{"compound": "InSc₈S₄", "space_group": "I4/m", "method": "r²SCAN", "real part ε1 of the complex permittivity for 633 nm light": 0.39, "imaginary permittivity ε″ at 633 nm": 12}
{"compound": "Pt₃Hf₂Mg", "space_group": "Imma", "method": "r²SCAN", "real part ε1 of the complex permittivity for 633 nm light": -4.9, "imaginary permittivity ε″ at 633 nm": 9.3}